DFT results

PBEsol on HSE06 geometries gives an oxygen divacancy in monoclinic zirconia (space group P21/c) (charge -1, spin 1/2, on the O site with 4 Zr at a mean 2.21 Å and the O site with 4 Zr at a mean 2.21 Å, about Ci symmetry, nucleus: Zr with 6 O at 2.05 to 2.29 Å, 3.36 Å from the atom with the most spin, mean of 2 alike) (remark: not checked against measurements) a quadrupole interaction constant eQV_zz/h for zirconium-91 of -30.8 MHz. HSE predicts that a vacancy of Zr in HfZrO4 (space group Pc) (polar orthorhombic phase, Hf and Zr in alternate (001) planes, charge -3, spin 1/2, about C1 symmetry, nucleus: Zr with 7 O at 2.01 to 2.28 Å, 2.13 Å from the atom with the most spin) (remark: this charge is never the stable one) has a quadrupole interaction constant eQV_zz/h for zirconium-91 of 28.8 MHz, a quadrupole asymmetry parameter of 0.52, a spin-up minus spin-down electron count in the atom's Voronoi cell of -0.013 electrons, a s-orbital spin population in the atom's PAW sphere of -0.003 electrons and a d-orbital spin population in the atom's PAW sphere of -0.010 electrons.